Compound	System	Functional	Remark	C 1s core-electron binding energy (CEBE) from EF on a scale anchored to one measured line [eV]
Ru(0001)-(2×2) with 0.25 ML of O in hcp sites	C atom (bonded to 3 H and N; 1.5 Å above the adsorbate-free surface's top heavy atom) of intact adsorbed Sn(NMe2)4, adsorbed at a surface density of 0.99 × 10¹⁴ per cm²	RPBE ΔSCF on r2SCAN+rVV10 geometries	its lab check passed, but had no case like this; at best metastable, as a reacted form is lower; a bond of the surface opens	284.66